First-principles data

* Hg5S3Se2 (C2): DFT (PBEsol) G_Hill 15.11 GPa, Young's modulus (Voigt–Reuss–Hill average) 41.61 GPa, νH 0.377